Calculations on Re substituting for Nb in NbIr3 [Pm-3m] (1 in 8) with r2SCAN yield a lattice constant a of 3.894 Å, a mean distance from the doped site to its 12 nearest neighbours of 2.720 Å and a change in volume per atom of -0.428 %.
With PBEsol, we obtain for copper at the nickel position (Cu_Ni) (next to 6 Ni, 3 Pd and 3 Pt) in Ni4Pd2Pt [R3m] (25% Cu doping) a lattice constant a of 2.649 Å, a lattice constant c of 43.67 Å, a mean distance from the doped site to its 12 nearest neighbours of 2.641 Å and a change in volume per atom of 0.926 %.
Calculations on CdMgSSe [Pmc21] with HSE06 yield a lattice constant a of 4.204 Å, a lattice constant b of 7.236 Å, a lattice constant c of 6.783 Å, a density of 3.988 g/cm³, a mean distance to the nearest neighbour of 2.508 Å and a shortest distance between two atoms of 2.450 Å.
With r2SCAN, we obtain for indium at the zinc position (In_Zn) in GaZnCu2Te4 [I-42m] (1 in every 4 substituted) a lattice constant a of 6.007 Å, a lattice constant c of 12.15 Å, a mean distance from the doped site to its 4 nearest neighbours of 2.799 Å and a change in volume per atom of 1.648 %.
Calculations on tin at the tungsten position (Sn_W) (6-fold site) in W2La2O9 [P-1] (1 in every 4 substituted) with HSE06 yield a lattice constant a of 7.088 Å, a lattice constant b of 7.344 Å, a lattice constant c of 7.380 Å, a mean distance from the doped site to its 6 nearest neighbours of 2.047 Å and a change in volume per atom of 1.193 %.
With r2SCAN, we obtain for niobium at the molybdenum position (Nb_Mo) (8-fold site) in Mo3Ti2 [R-3m] (1 in every 21 substituted) a lattice constant a of 4.447 Å, a lattice constant c of 13.86 Å, a mean distance from the doped site to its 8 nearest neighbours of 2.737 Å and a change in volume per atom of 0.550 %.
Calculations on fluorine at the nitrogen position (F_N) (site 1 of 2) in orthorhombic ZnGeN2 (1 in every 16 substituted) with HSE06 yield a lattice constant a of 5.489 Å, a lattice constant b of 6.497 Å, a lattice constant c of 5.155 Å, a mean distance from the doped site to its 4 nearest neighbours of 2.217 Å and a change in volume per atom of 0.984 %.
With r2SCAN, we obtain for hafnium at the zinc position (Hf_Zn) in ilmenite-type TiZnO3 (12.5% Hf doping) a lattice constant a of 5.107 Å, a lattice constant c of 13.99 Å, a mean distance from the doped site to its 6 nearest neighbours of 2.076 Å and a change in volume per atom of 1.770 %.
With r2SCAN, we obtain for strontium at the rubidium position (Sr_Rb) (12-fold site) in CrRb3H6 [Fm-3m] (1 in every 12 substituted) a lattice constant a of 8.752 Å, a mean distance from the doped site to its 12 nearest neighbours of 2.817 Å and a change in volume per atom of -2.664 %.
With r2SCAN, we obtain for selenium at the phosphorus position (Se_P) in Ga3InPAs3 [P3m1] (1 in every 4 substituted) a lattice constant a of 4.073 Å, a lattice constant c of 13.33 Å, a mean distance from the doped site to its 4 nearest neighbours of 2.653 Å and a change in volume per atom of 1.860 %.
With HSE06, we obtain for chlorine at the fluorine position (Cl_F) in SnNa2F6 [P-31m] (1 in every 36 substituted) a lattice constant a of 5.540 Å, a lattice constant c of 4.809 Å, a mean distance from the doped site to its nearest neighbour of 2.361 Å and a change in volume per atom of 2.318 %.
With r2SCAN, we obtain for cadmium at the zinc position (Cd_Zn) in ZnCaTeO5 [C2/c] (1 in every 4 substituted) (remark: doubtful) a lattice constant a of 6.770 Å.
With r2SCAN, we obtain for lead at the aluminum position (Pb_Al) in AlAgYLa [P4mm] (1 in every 8 substituted) a lattice constant a of 3.640 Å, a lattice constant c of 7.814 Å, a mean distance from the doped site to its 13 nearest neighbours of 3.434 Å and a change in volume per atom of 1.117 %.
With r2SCAN, we obtain for MoNb11 [C2/m] a lattice constant a of 4.635 Å, a lattice constant b of 14.03 Å and a lattice constant c of 6.566 Å.
Experimentally, YbPdBi (F-43m) has a = 6.59 Å (MgAgAs type). With r2SCAN, we obtain for YbPdBi [F-43m] a lattice constant a of 6.703 Å, a density of 10.77 g/cm³, a mean distance to the nearest neighbour of 2.902 Å and a shortest distance between two atoms of 2.902 Å.
With r²SCAN+D3(BJ), we obtain for ZrSSe [P63mc] a lattice constant a of 3.730 Å and a lattice constant c of 12.17 Å.
Calculations on In6ZnP5As2 [C2] (far configuration) with r2SCAN yield a lattice constant a of 5.902 Å, a lattice constant b of 41.33 Å, a lattice constant c of 5.868 Å and a shortest distance between the two Zn atoms of 6.979 Å.
Calculations on yttrium at the lanthanum position (Y_La) in Pd7La [Fm-3m] (1 in every 4 substituted) with r2SCAN yield a lattice constant a of 8.071 Å, a mean distance from the doped site to its 12 nearest neighbours of 2.822 Å and a change in volume per atom of -0.970 %.
With r2SCAN, we obtain for CuAg3 [P4/nmm] a lattice constant a of 2.882 Å and a lattice constant c of 15.23 Å.
Calculations on CuAg2NiO4 [P2/m] with r2SCAN yield a lattice constant a of 5.085 Å, a lattice constant b of 2.951 Å and a lattice constant c of 6.377 Å.
Calculations on Mo5W3 [P4mm] with r2SCAN yield a lattice constant a of 4.466 Å and a lattice constant c of 6.314 Å.
Calculations on gold at the silver position (Au_Ag) (site 2 of 3) in Ag5Pt [P-6m2] (1 in every 20 substituted) with r2SCAN yield a lattice constant a of 2.847 Å, a lattice constant c of 14.37 Å, a mean distance from the doped site to its 12 nearest neighbours of 2.884 Å and a change in volume per atom of 0.081 %.
Calculations on lithium at the copper position (Li_Cu) (site 1 of 2) in Cu3SbS4 [Pmn21] (1 in every 12 substituted) with r2SCAN yield a lattice constant a of 7.583 Å, a lattice constant b of 6.559 Å, a lattice constant c of 6.279 Å, a mean distance from the doped site to its 4 nearest neighbours of 2.415 Å and a change in volume per atom of 0.870 %.
Calculations on Ge substituting for In (site 3 of 5) in In5Ga2As2Sb5 [Cm] (1 in 15) with r2SCAN yield a lattice constant a of 7.723 Å, a lattice constant b of 4.457 Å, a lattice constant c of 25.65 Å, a mean distance from the doped site to its 4 nearest neighbours of 2.699 Å and a change in volume per atom of -0.338 %.